Computed values

We ran r2SCAN on r2SCAN+rVV10 geometries on a Si atom (bonded to 3 H, and to O of the surface) of intact adsorbed SiH4 on hydroxylated w-ZnO(0001) with a bridging OH coverage of 5.6 nm⁻² (surface concentration Γ = 0.92 nm⁻²) (remark: the slab has an unscreened polarization field; at best metastable, as a reacted form is lower; a bond of the surface opens) and found that its Bader charge of Si (ground state) is 2.75 e, its Bader charge of Si (with the core hole, counting its charge) is 2.01 e and its adsorbate's gain of Bader electrons with the core hole (which overstates the charge transfer) is 0.65.
When a Ga atom (bonded to 4 O at 1.81 to 1.95 Å) in amorphous multicomponent oxide with In, Ga and Zn cations in a mole ratio of 1:2:1 (defect-free, melt-quenched sample 5) is calculated with LAK on r2SCAN geometries (remark: such values missed their lab check; a learned potential made the glass), the quadrupole coupling C_Q of ⁷¹Ga is 23.5 MHz.
When the 12 non-hydroxyl O atoms (those within 4 Å of the defect) at interstitial H (charge +1; as a hydroxyl; nearest metals Zn at 2.4 Å, Zn at 2.5 Å, In at 2.6 Å, Ga at 2.6 Å and Ga at 2.8 Å) in amorphous multicomponent oxide with In, Ga and Zn cations in a mole ratio of 4:1:1 is calculated with r2SCAN (remark: not checked against measurements; a learned potential made the glass; without the cell's charged background, about 0.2 eV higher per unit of positive charge), the mean initial-state O 1s binding-energy shift (relative to the same atoms without the defect) is 0.10 eV.
We ran ωB97M-V//PBE0-D3(BJ) on the gas-phase reaction Mn(Me-amd)2 + H2O → Mn(OH)(Me-amd) + HMe-amd (Me-amd: N,N'-dimethylacetamidinato) (remark: not checked against measurements) and found that its Gibbs energy of reaction at 298 K and 1 bar is 27 kJ/mol, its Gibbs energy of reaction at 500 K and 1 bar is 16 kJ/mol and its Gibbs energy of reaction at 700 K and 1 bar is 3 kJ/mol.
We ran HSE06 on a Ga–Ga defect pair (Ga<sub>Mg</sub>–Ga<sub>Mg</sub>) in periclase (magnesium oxide) (charge -1, spin 1/2, about C2h symmetry, nucleus: O with 5 Mg at 2.07 to 2.14 Å and 1 Ga at 2.16 Å, 2.16 Å from the atom with the most spin, mean of 2 alike) (remark: this charge is never the stable one) and found that its net p spin on the atom (in its PAW sphere) is 0.028 electrons.
We ran r2SCAN+rVV10 on one NH3 molecule in GeS<sub>2</sub> in non-crystalline form (static structure, most stable location in one simulation box, center-to-nearest-atom distance in undisturbed glass: 1.3 Å, shortest contact: N···Ge 1.98 Å) (remark: a learned potential made the glass) and found that its harmonic wavenumber of the guest with the glass held still (7th highest mode) is 880 cm-1, its harmonic wavenumber of the guest with the glass held still (8th highest mode) is 810 cm-1, its harmonic wavenumber of the guest with the glass held still (9th highest mode) is 470 cm-1, its harmonic wavenumber of the guest with the glass held still (10th highest mode) is 300 cm-1, its harmonic wavenumber of the guest with the glass held still (11th highest mode) is 240 cm-1 and its harmonic wavenumber of the guest with the glass held still (12th highest mode) is 160 cm-1.
We ran TASK on r2SCAN geometries on 3C-SiC (F-43m) with Mn on 3.12% of the C sites (1.5×10²¹ cm⁻³) (periodic array of neutral dopants, at the undoped r2SCAN lattice, site symmetry m, no spin-orbit coupling) (remark: not checked against measurements; another form is close in energy, and other methods may prefer it) and found that its calculated mean energy of the lowest minority-spin Mn d level in the gap (above the valence band edge) is 0.56 eV, its calculated bottom of the lowest minority-spin Mn d level in the gap (above the valence band edge) is 0.36 eV, its calculated top of the lowest minority-spin Mn d level in the gap (above the valence band edge) is 0.720 eV, its filling of the lowest minority-spin Mn d level in the gap is 100 % and its share on Mn of the lowest minority-spin Mn d level in the gap is 50 %.
When C_B-doped cubic BN (F-43m) at 6.25% B-site occupancy (5.3×10^21 cm^-3) (periodic dopant array, charge state q = 0, cell fixed to the undoped r2SCAN lattice, local symmetry 3m, no SOC) is calculated with LAK on r2SCAN geometries (remark: not checked against measurements; the valence band edge is ill-defined), the shift on doping of the lowest level into which the valence band edge splits (minority spin) is -1.284 eV, the spectral weight of the lowest level into which the valence band edge splits (minority spin) is 9 %, the shift on doping of the second-lowest level into which the valence band edge splits (minority spin) is -0.130 eV, the spectral weight of the second-lowest level into which the valence band edge splits (minority spin) is 64 %, the shift on doping of the third-lowest level into which the valence band edge splits (minority spin) is 0.753 eV and the spectral weight of the third-lowest level into which the valence band edge splits (minority spin) is 23 %.